{"formula": "BeCaBaSb2", "sg": "Cmc21, orthorhombic", "case": "at p = 2 GPa", "xc": "PET-MAD-S 1.6+D3(BJ) (machine-learned potential)", "V/N [Å^3/atom]": 28.1}
{"formula": "Al2ZnW", "sg": "I-4m2, tetragonal", "case": "(001) biaxial strain, ε_∥ = +2%, ε_⊥ = 0", "xc": "DFT-r2SCAN", "remark": "without LO-TO splitting", "highest optical phonon frequency at Γ [cm^-1]": 334}
{"formula": "L10 FePt", "sg": "P4/mmm", "case": "at 12 GPa", "xc": "MEAM (force field)", "remark": "without LO-TO splitting", "highest optical phonon frequency at Γ [cm^-1]": 253}
{"formula": "Sr3S2Se", "sg": "P-3m1, trigonal", "xc": "DFT-HSE06", "calculated smallest direct gap [eV]": 3.780}
{"formula": "PtSeO4", "sg": "I-4, tetragonal", "xc": "TM", "V/N [Å^3/atom]": 13.1}
{"formula": "Al3CuLa3Si2", "sg": "P-62m, hexagonal", "xc": "DFT-PBEsol", "B_0 [GPa]": 79}
{"formula": "Ga4NP2As", "sg": "P-4m2, tetragonal", "xc": "DFT (LDA)", "calculated E_g [eV]": 0.18}
{"formula": "Be2Li3NaS4", "sg": "Cm, monoclinic", "xc": "HISS", "remark": "doubtful: it includes the strain energy of another functional's geometry", "Na2BeS2–Li2BeS2 mixing energy (Ibam endmembers as reference) [meV atom⁻¹]": 16.59}
{"formula": "AlPt2MgSr", "sg": "I-4m2, tetragonal", "xc": "DFT (LDA)", "ΔE_f [eV/atom]": -0.89}
{"formula": "Ag4La", "sg": "I4/mmm, tetragonal", "xc": "r²SCAN+D4+SOC", "remark": "doubtful: it includes the strain energy of another functional's geometry", "ΔE_f [eV/atom]": -0.17}
{"formula": "SnPtPd2", "sg": "P4/mmm, tetragonal", "case": "(001) biaxial strain, ε = -1.5%", "xc": "HISS", "minimum optical phonon frequency ω_min at the Γ point (imaginary modes negative) [cm^-1]": 91.51}
{"formula": "orthorhombic SnAg3", "case": "(001) biaxial strain, ε = -1%", "xc": "DFT-r2SCAN", "a-axis length [Å]": 4.773, "length of lattice vector b [Å]": 5.945, "cell parameter along the c axis [Å]": 5.266, "theoretical density [g/cm^3]": 9.831, "average nearest-neighbour interatomic distance [Å]": 2.939, "distance from silver to the closest atom in its first coordination shell [Å]": 2.931, "lab value": "SnAg3 (Pmmn): a = 2.99, c = 4.81 Å (on the paper's own axes); unstrained SnAg3 (Cu3Ti type (oP8), Pmmn): density 9.93 g/cm³"}